Simulation summary

ThAuSn in P-6m2, #187 by DFT-r2SCAN → volume 26 Å³ per atom
NbFeIr₂ in P4/mmm, #123 by DFT-r2SCAN → largest atomic moment 3.30 μB, magnetisation 0.00 T, size of the spin polarisation at Fermi level 0.0 %, lead of parallel spins over the best other order -56 meV per magnetic atom